Simulation summary

crystal, symmetry, functional, result
HgBiAs, "R3m, rhombohedral", r2SCAN+rVV10, average Bader volume of Hg 32.2 Å3; average Bader volume of Bi 30.1 Å3; average Bader volume of As 26.0 Å3
Ru2MoAl, P4/mmm, DFT (r2SCAN), average Bader volume of Ru 18.7 Å3; average Bader volume of Mo 13.2 Å3; average Bader volume of Al 5.0 Å3